Computed values

hybrid DFT (HSE06) run on sinoite (disilicon dinitride oxide), N_{O}-C_{N}, lowest-energy configuration for each charge state (remark: the supercell may bias an open shell's anisotropy; its two charges lie on unlike sites or axes; not checked against measurements) finished: CTL (0/-1) referenced to the valence band edge, cell volume changed hydrostatically by -1.5% = 2.342 eV, CTL (0/-1) referenced to the valence band edge, cell volume changed hydrostatically by +1.5% = 2.096 eV, CTL (0/-1) referenced to the valence band edge, -2% in-plane biaxial strain on (001) = 2.696 eV, CTL (0/-1) referenced to the valence band edge, +2% in-plane biaxial strain on (001) = 1.785 eV, Fermi level above EV at which the stable charge state changes between 0 and -1, at -1% strain under uniaxial stress along [100] = 2.408 eV, Fermi level above EV at which the stable charge state changes between 0 and -1, at +1% strain under uniaxial stress along [100] = 2.026 eV
DFT (r2SCAN) run on interstitial H near the SiO2/Al0.25Ga0.75N interfaces on both polar faces, amorphous SiO2 side of interface 2, 3.6 Å in, Al0.25Ga0.75N N face (000-1), bonds to 1 O when q = +1, to 1 Ga when q = -1 (remark: one site in one model; includes a wider rearrangement of the stack; the same calculation in HSE06 missed its lab check) finished: Fermi level position above the Al0.25Ga0.75N VBM where the stable charge state changes between +1 and -1 = 2.63 eV
HSE06 ΔSCF run on amorphous HfO2 on an amorphous SiO2 substrate, Si atom (bonded to 1 H at 1.49 Å and 3 O at 1.60 to 1.63 Å; bonded to the added H; 1.3 Å into the amorphous SiO2 from the interface) at an O vacancy with added H (charge +1; at the interface) in a stack (remark: atoms' shifts narrowly missed their lab check; one small model of the interface; the frozen core made Si's shifts 12% too large in test molecules) finished: ΔEB(Si 2p) referenced to the average line position inside the a-SiO2 layer without the defect = 0.37 eV
B3LYP-D4/C-PCM with 12 explicit outer waters run on [Ge(C9H6NO)(OH)3] dissolved in water, trigonal bipyramidal, singlet, ligand bound by 1 phenolic O and 1 ring N; ligand, in any protonation state: 8-hydroxyquinolinate finished: mean Ge–OAr bond length = 1.864 Å, average Ge–N bond distance to the ligand ring = 2.083 Å, average Ge–OH bond length = 1.813 Å, nHB donated to outer-shell waters = 3, count of accepted hydrogen bonds from outer-sphere water = 4
DD-r²SCAN run on α-quartz SiO2 in P3221, C on O's site next to a vacancy of O, net spin 1 μB at charge +3 and 0 μB at charge +2, in a metastable form at charge +2 (remark: one charge is never the lowest (negative U); a lower electronic state was found; the pair isn't bound at some charges; an unsure charge correction; one vibration describes it poorly; such barriers missed their lab check, and real ones can be far lower) finished: Eb (Marcus), electron capture, q = +3 = 1.87 eV, classical h⁺ capture barrier (CCD curve crossing, q_initial = +2) = 1.30 eV, activation barrier for capture of a hole at charge +2, Marcus model = 0.26 eV
harmonic transition-state theory on rev-vdW-DF2 run on bond scission in adsorbed SiI3CH3 yielding SiI2CH3* + I* on the Si/Ti-terminated (131) plane of the C54 polymorph of TiSi2 (Miller indices for a < b < c) (remark: this method missed its lab check on barriers; an adsorbate has partly split; it probably has a faster way to split; further bonds break past the saddle) finished: log10 of the rate constant of the forward reaction in s⁻¹ at 200 °C = 12.2, log10 of the rate constant of the forward reaction in s⁻¹ at 300 °C = 12.3, log10 of the rate constant of the forward reaction in s⁻¹ at 400 °C = 12.3
HSE06 (relaxed in HSE06) run on H_i defect in amorphous In-Sn-Zn oxide, cation ratio In:Sn:Zn = 4:1:1, 18 potential electron traps sampled, Fermi level at the conduction band bottom (remark: a learned potential made the glass; not checked against measurements) finished: fraction of sites with thermodynamically stable charge state +1 = 100 %
hybrid DFT (HSE06) run on wurtzite gallium(III) nitride in P6_3mc, P_{N}-Fe_{Ga}, charge +1, spin 2, about C3v symmetry, nucleus: P with 1 Fe at 2.22 Å and 3 Ga at 2.26 Å, part of the defect, 2.22 Å from the atom with the most spin (remark: may be spin-contaminated; the isotropic part lacks core polarization) finished: eigenvalue of A(³¹P) closest to zero = 29.4 MHz, intermediate-magnitude principal value of the ³¹P hyperfine tensor = 29.4 MHz, strongest principal phosphorus-31 hyperfine coupling = -47.7 MHz
DFT-PBEsol run on diffusion of the Al self-interstitial in bulk NiAl (remark: the same calculation in r2SCAN missed its lab check; the defect's lowest form includes an antisite, and might come apart) finished: migration energy = 0.33 eV
DD-r²SCAN run on alpha-quartz germania in P3_121, N_{O}-N_{O}, lowest-energy configuration for each charge state (remark: not checked against measurements) finished: lowest principal elastic dipole moment at charge 0 (positive sign: defect expands the lattice) = -13.5 eV, intermediate principal elastic dipole component, charge 0 (sign convention: positive = expansive) = -3.7 eV, maximum eigenvalue of the elastic dipole tensor Pij for q = 0 (positive = expansive) = 4.0 eV
PBEsol ΔSCF on r²SCAN+rVV10 geometries run on β-Si3N4(10-10) with 4.5 NH2 and 4.5 NH per nm², C atom (bonded to 3 H and In; C-In 2.19 Å) of intact adsorbed InMe3, coverage 0.76 per nm² (remark: not checked against measurements) finished: C 1s XPS chemical shift vs. gas-phase In(CH3)3 (C bonded to 3 H and In) = -1.85 eV
HISS run on monoclinic HfO2 in P21/c, Si on Hf's site next to a vacancy of O, on the O site with 3 Hf neighbours at a mean 2.08 Å, net spin 0 μB at charge 0 and 1 μB at charge -1 (remark: one vibration describes it poorly; such values missed their lab check) finished: Huang–Rhys factor on the q = 0 potential energy surface, starting from the q = -1 structure = 23, ħΩ (charge 0, 0/-1 configuration coordinate) = 50 meV, Huang–Rhys factor on the q = -1 potential energy surface, starting from the q = 0 structure = 57, ħΩ (charge -1, 0/-1 configuration coordinate) = 26 meV
HSE06-D3(BJ) on r²SCAN+rVV10 geometries run on one Br atom on free-standing graphene with a divacancy whose 4 rim atoms are replaced by N and O in turn, TS geometry for crossing the membrane (remark: bonds of the sheet break open) finished: total spin moment Ms = 1 μ_B
ωB97M-V//r²SCAN+rVV10 run on hydroxyl-terminated hexagonal La2O3(0001) with a surface OH density of 10.0 nm⁻², reaction O-Ti(NMe2)3* + H2O → O-Ti(NMe2)2(OH)* + HNMe2 (co-reactant's ligand exchange; following O-H* + Ti(NMe2)4 → O-Ti(NMe2)3* + HNMe2; the grafted Ti is bonded to one O and one OH of the surface), 1.20 nm² supercell (remark: not checked against measurements) finished: adsorption energy of the reactant before it reacts (negative values mean binding) = -0.68 eV, net reaction energy including product desorption, from separated reactants to separated products = -0.59 eV, ΔE_rxn from the separated reactants to the separated products, at the most favourable site found = -0.71 eV, E(adsorbed products) − E(separated reactants), before desorption = -0.81 eV, energy needed to release the adsorbed product into the gas phase = 0.22 eV
r²SCAN molecular dynamics run on H-passivated Si0.5Ge0.5(100)-2×1 (one H on every dimer atom) after an uptake of 4.9 HF/nm², recoil ejection of H from the surface, PKA: H with 1 H–Ge bond to the surface, depth from topmost atom: 0.91 Å, direction: outward normal, cell: 1.22 nm², temperature: 0 K (remark: not checked against measurements) finished: estimated residual outward kinetic energy of H after escape, for a recoil energy of 3.967 eV = 0.16 eV, estimated residual outward kinetic energy of H after escape, for a recoil energy of 5.087 eV = 1.39 eV
hybrid DFT (HSE06) run on cubic zinc sulphide, Cr_{Zn}, spin-polarized, total moment 4 μB at charge state 0 and 5 μB at charge state -1 (remark: such values missed their lab check) finished: reorganization energy in charge state 0, from the optimized geometry of charge state -1 = 0.28 eV, Huang–Rhys factor on the q = 0 potential energy surface, starting from the q = -1 structure = 13, ħΩ (charge 0, 0/-1 configuration coordinate) = 18 meV, reorganization energy in charge state -1, from the optimized geometry of charge state 0 = 0.29 eV, Huang–Rhys factor on the q = -1 potential energy surface, starting from the q = 0 structure = 13, ħΩ (charge -1, 0/-1 configuration coordinate) = 18 meV
ωB97M-V with measured sublimation enthalpies run on reaction 1/2 [Cu(iPr-amd)]2(g) + 1/4 [Al(CH3)3]2(g) → Cu(s) + 1/2 Al(iPr-amd)(CH3)2(g) + 1/2 CH3CH(CH3)NC(CH3)NC(CH3)CH3(g) + 1/2 CH4(g), iPr-amd: N,N'-diisopropylacetamidinate (remark: this method missed its lab check) finished: heat of reaction at 298 K (ΔH) = -0.85 eV
DFT (r2SCAN) run on amorphous In-Ga-Zn oxide (In:Ga:Zn = 1:4:1), O atom (bonded to 2 Ga and 1 Zn; 3.57 Å from the defect) at interstitial H (charge -1; as a hydroxyl; nearest metals In at 2.4 Å, Ga at 2.5 Å, Ga at 2.7 Å, In at 2.8 Å and In at 2.8 Å) (remark: not checked against measurements; a learned potential made the glass; metals trap two of the electrons, and in HSE06 such forms are almost never as stable as charge +1; includes a lasting rearrangement of the glass; without the cell's charged background, about 0.2 eV higher per unit of positive charge; with the core hole its sign may differ) finished: O 1s XPS binding energy shift (initial-state approximation) referenced to the mean of all O sites in the defect-free film = -0.21 eV, O 1s binding energy shift without final-state effects, relative to the same atom in the absence of the defect = 0.39 eV
PBEsol on HSE06 geometries run on anatase TiO2 in I41/amd, Cr on Ti's site, charge -1, spin 3/2, about D2d symmetry, nucleus: O with 2 Ti at 1.87 to 1.95 Å and 1 Cr at 1.97 Å, 1.97 Å from the atom with the most spin, mean of 4 alike finished: a_iso(¹⁷O) = 1.74 MHz, axial component of the ¹⁷O hyperfine tensor, (A∥ − A_iso)/2 = 0.95 MHz, eQV_zz/h at the ¹⁷O nucleus = -1.74 MHz, Voronoi spin population of the atom = 0.021 electrons
PBEsol at r²SCAN's lattice run on 4H-SiC in P63mc, P on Si's site next to a vacancy of C, 4H polytype, charge +2, C3v symmetry finished: average distance between the defect P atom and 3 neighboring C atoms = 1.817 Å
HSE06 (partly with r²SCAN force constants) + T-matrix and Boltzmann transport run on β-gallium(III) oxide, Zn_{i}, q = +2, without scattering by free carriers, defect density 1e20 cm^-3, b < c < a setting (remark: the same calculation in r2SCAN missed its lab check on dopants that give free carriers; the defect's scattering is probably a little low) finished: κL along a at 300 K = 9.17 W/(m K), lattice thermal conductivity along the b axis at 300 K = 13.8 W/(m K), lattice contribution to the thermal conductivity normal to both the a and b axes at 300 K = 12.4 W/(m K)
r²SCAN+rVV10 run on zero-bias MIM junction of FE Hf0.5Zr0.5O2(001) (Pca2_1) with Mo(110) on both sides, 8 cation planes thick, ordered alloy, bcc Mo strained to fit the film, abrupt single-domain model, polarization counted from cubic fluorite, with Mg in place of all the outermost cations and 1 O removed for each outermost cation at its top interface, polarized toward the top interface, planes counted from the interface that the polarization points away from (remark: not checked against measurements; the film became distorted at an interface) finished: Fermi-level density of states of cation layer 1 = 0.082 per eV per cation, Fermi-level density of states of cation layer 2 = 0.0045 per eV per cation, Fermi-level density of states of cation layer 3 = 0.00023 per eV per cation, Fermi-level density of states of cation layer 4 = 2e-05 per eV per cation, Fermi-level density of states of cation layer 5 = 4e-05 per eV per cation, Fermi-level density of states of cation layer 6 = 0.00046 per eV per cation
hybrid DFT (HSE06) run on Si dangling bond with two Si and one O back bonds near the Si(001)/HfO2 interface, 0.6 Å into the Si from interface 2, the lower (001) face of Si against HfO2, total charge 0, reaction: Si• + H2O → Si-OH + H (remark: one path at one site in one model; the released atom ends up bonded, not free; an end point may not be fully relaxed; more than one step, with one saddle converged; the path dips below its start; not checked against measurements) finished: ETS − EIS = 0.89 eV
HSE06 on r²SCAN geometries run on GaAs in F-43m, Si on Ga's site at the Ga core of the perfect 60° dislocation, Burgers vector 1/2⟨110⟩, line along ⟨110⟩, glide plane (111), core structure: glide set, with a 5/7 ring and a single period, one defect per 16.0 Å of line (remark: not checked against measurements; includes the potential of a charged line, which depends on the cell) finished: Fermi level above the bulk VBM at which the defect at the core changes between charge states +1 and -1 = 0.68 eV